First-principles data

Calculations on the gas-phase dissociative ionization e⁻ + SbCl3(NMe3) → SbCl3 + NMe3⁺ + 2 e⁻ with PBE0-D3(BJ)//ωB97X-D3(BJ) (remark: not checked against measurements) yield a thermochemical threshold energy at 0 K of 8.21 eV.
Calculations on the gas-phase ion-pair formation e⁻ + SbCl2(NMe2) → SbCl2⁻ + NMe2⁺ (rearranged) + e⁻ with B2GP-PLYP-D3(BJ)//ωB97X-D3(BJ) (remark: not checked against measurements; a ground state's spin is unsure) yield a thermochemical threshold energy at 0 K of 6.35 eV.
Calculations on the gas-phase dissociative ionization e⁻ + Pd(NH2)(hfac) → Pd(NH2)⁺ + hfac + 2 e⁻ (hfac: hexafluoroacetylacetonato) with PBE0-D3(BJ)//ωB97X-D3(BJ) (remark: not checked against measurements) yield a thermochemical threshold energy at 0 K of 10.90 eV.
With ωB97M-V//ωB97X-D3(BJ), we obtain for the gas-phase dissociative electron attachment e⁻ + ZrCl3(hfac) → ZrCl2(hfac) + Cl⁻ (hfac: hexafluoroacetylacetonato) (remark: not checked against measurements) a thermochemical threshold energy at 0 K of 0.12 eV.
With r²SCAN-D4//ωB97X-D3(BJ), we obtain for the gas-phase dissociative ionization e⁻ + AsH(OiPr)2 → As(OiPr)2⁺ + H + 2 e⁻ (remark: not checked against measurements) a thermochemical threshold energy at 0 K of 9.36 eV.
With CCSD(T)//ωB97X-D3(BJ), we obtain for the SF₅⁺ + Br + 2e⁻ channel in electron ionization of gaseous SF₅Br (remark: not checked against measurements) a thermochemical threshold energy at 0 K of 11.46 eV.
Calculations on the gas-phase dissociative ionization e⁻ + Sc(OH)(OiPr)2 → Sc(OH)(OiPr)⁺ + OiPr + 2 e⁻ with B2GP-PLYP-D3(BJ)//ωB97X-D3(BJ) (remark: not checked against measurements) yield a thermochemical threshold energy at 0 K of 10.81 eV.
With B2GP-PLYP-D3(BJ)//ωB97X-D3(BJ), we obtain for the gas-phase dissociative electron attachment e⁻ + MoCl2(NCMe)2 → MoCl(NCMe)2 + Cl⁻ (NCMe: acetonitrile) (remark: not checked against measurements) a thermochemical threshold energy at 0 K of -0.69 eV.
Calculations on the gas-phase ion-pair formation e⁻ + Ge(Me-amd)2 → Ge(Me-amd)⁺ + Me-amd⁻ + e⁻ (Me-amd: N,N'-dimethylacetamidinato) with ωB97M-V//ωB97X-D3(BJ) (remark: not checked against measurements) yield a thermochemical threshold energy at 0 K of 7.00 eV.
With CCSD(T)//ωB97X-D3(BJ), we obtain for the gas-phase ion-pair formation e⁻ + SbH(NEtMe)2 → Sb(NEtMe)2⁺ + H⁻ + e⁻ (remark: not checked against measurements) a thermochemical threshold energy at 0 K of 7.84 eV.
Calculations on the gas-phase dissociative electron attachment e⁻ + SiF3(iPr-amd) → SiF2(iPr-amd)⁻ (rearranged) + F (iPr-amd: N,N'-diisopropylacetamidinato) with r²SCAN-D4//ωB97X-D3(BJ) (remark: not checked against measurements) yield a thermochemical threshold energy at 0 K of 5.20 eV.
Calculations on the gas-phase dissociative electron attachment e⁻ + CoCp(PF3) → CoCp + PF3⁻ with r²SCAN-D4//ωB97X-D3(BJ) (remark: not checked against measurements) yield a thermochemical threshold energy at 0 K of 2.48 eV.
Calculations on the gas-phase dissociative ionization e⁻ + Mg(EtCp)(OH) → Mg(EtCp) + OH⁺ + 2 e⁻ with ωB97M-V//ωB97X-D3(BJ) (remark: not checked against measurements) yield a thermochemical threshold energy at 0 K of 17.71 eV.
With PBE0-D3(BJ)//ωB97X-D3(BJ), we obtain for the gas-phase ion-pair formation e⁻ + Pd(NH2)(hfac) → Pd(NH2)⁺ + hfac⁻ + e⁻ (hfac: hexafluoroacetylacetonato) (remark: not checked against measurements) a thermochemical threshold energy at 0 K of 6.91 eV.
Calculations on the gas-phase dissociative ionization e⁻ + SbMe2(NEt2) → SbMe2 + NEt2⁺ (rearranged) + 2 e⁻ with PBE0-D3(BJ)//ωB97X-D3(BJ) (remark: not checked against measurements) yield a thermochemical threshold energy at 0 K of 7.24 eV.
With PBE0-D3(BJ)//ωB97X-D3(BJ), we obtain for the gas-phase dissociative ionization e⁻ + CoFCl(tmeda) → CoFCl + tmeda⁺ + 2 e⁻ (tmeda: tetramethylethylenediamine) (remark: not checked against measurements) a thermochemical threshold energy at 0 K of 9.03 eV.
Calculations on the gas-phase dissociative electron attachment e⁻ + ZrCl3(hmds) → ZrCl2(hmds)⁻ + Cl (hmds: bis(trimethylsilyl)amido) with r²SCAN-D4//ωB97X-D3(BJ) (remark: not checked against measurements) yield a thermochemical threshold energy at 0 K of 4.13 eV.
With r²SCAN-D4//ωB97X-D3(BJ), we obtain for the gas-phase ion-pair formation e⁻ + LaCl2(NMe2) → LaCl2⁻ + NMe2⁺ (rearranged) + e⁻ (remark: not checked against measurements) a thermochemical threshold energy at 0 K of 8.28 eV.
Calculations on the gas-phase ion-pair formation e⁻ + CoCp(thf) → CoCp⁻ + THF⁺ + e⁻ (thf: tetrahydrofuran) with B2GP-PLYP-D3(BJ)//ωB97X-D3(BJ) (remark: not checked against measurements; a structure keeps a stray imaginary mode) yield a thermochemical threshold energy at 0 K of 9.72 eV.
With ωB97M-V//ωB97X-D3(BJ), we obtain for the gas-phase dissociative ionization e⁻ + Cu(acac)(NMe3) → Cu(NMe3) + acac⁺ (rearranged) + 2 e⁻ (acac: acetylacetonato) (remark: not checked against measurements) a thermochemical threshold energy at 0 K of 12.38 eV.
With ωB97M-V//ωB97X-D3(BJ), we obtain for the gas-phase dissociative ionization e⁻ + Ti(NMe2)2(OH) → Ti(NMe2)(OH) + NMe2⁺ (rearranged) + 2 e⁻ (remark: not checked against measurements) a thermochemical threshold energy at 0 K of 9.27 eV.
With PBE0-D3(BJ)//ωB97X-D3(BJ), we obtain for the gas-phase ion-pair formation e⁻ + Se(NH2)(OtBu) → Se(OtBu)⁺ + NH2⁻ + e⁻ (remark: not checked against measurements) a thermochemical threshold energy at 0 K of 10.12 eV.
With CCSD(T)//ωB97X-D3(BJ), we obtain for the gas-phase dissociative ionization e⁻ + HfCp(NH2)2 → HfCp(NH2)⁺ + NH2 + 2 e⁻ (remark: not checked against measurements) a thermochemical threshold energy at 0 K of 10.40 eV.
With B2GP-PLYP-D3(BJ)//ωB97X-D3(BJ), we obtain for the gas-phase dissociative electron attachment e⁻ + GaCp3 → GaCp2 + Cp⁻ (remark: not checked against measurements) a thermochemical threshold energy at 0 K of 0.88 eV.
Calculations on the gas-phase ion-pair formation e⁻ + AgCl(PMe3) → Ag(PMe3)⁺ + Cl⁻ + e⁻ with CCSD(T)//ωB97X-D3(BJ) (remark: not checked against measurements) yield a thermochemical threshold energy at 0 K of 6.18 eV.
Calculations on the gas-phase dissociative ionization e⁻ + MnCpF → MnCp + F⁺ + 2 e⁻ with CCSD(T)//ωB97X-D3(BJ) (remark: not checked against measurements) yield a thermochemical threshold energy at 0 K of 22.79 eV.
With PBE0-D3(BJ)//ωB97X-D3(BJ), we obtain for the gas-phase ion-pair formation e⁻ + TaCl4(hfac) → TaCl3(hfac)⁺ + Cl⁻ + e⁻ (hfac: hexafluoroacetylacetonato) (remark: not checked against measurements) a thermochemical threshold energy at 0 K of 7.15 eV.
With r²SCAN-D4//ωB97X-D3(BJ), we obtain for the gas-phase ion-pair formation e⁻ + SeCl(NiPr2) → SeCl⁻ + NiPr2⁺ (rearranged) + e⁻ (remark: not checked against measurements) a thermochemical threshold energy at 0 K of 4.59 eV.
Calculations on the gas-phase ion-pair formation e⁻ + SbH(iPr)2 → Sb(iPr)2⁺ + H⁻ + e⁻ with PBE0-D3(BJ)//ωB97X-D3(BJ) (remark: not checked against measurements) yield a thermochemical threshold energy at 0 K of 9.18 eV.
Calculations on the gas-phase dissociative ionization e⁻ + Mn(CF3)(CO)4 → Mn(CO)4 + CF3⁺ + 2 e⁻ with r²SCAN-D4//ωB97X-D3(BJ) (remark: not checked against measurements; a ground state's spin is unsure) yield a thermochemical threshold energy at 0 K of 11.71 eV.
Calculations on the gas-phase dissociative electron attachment e⁻ + WOCl4(py) → WCl4(py) + O⁻ (py: pyridine) with B2GP-PLYP-D3(BJ)//ωB97X-D3(BJ) (remark: not checked against measurements) yield a thermochemical threshold energy at 0 K of 4.77 eV.
With r²SCAN-D4//ωB97X-D3(BJ), we obtain for the gas-phase dissociative ionization e⁻ + Hf(NMe2)3(OMe) → Hf(NMe2)2(OMe) + NMe2⁺ (rearranged) + 2 e⁻ (remark: not checked against measurements) a thermochemical threshold energy at 0 K of 9.80 eV.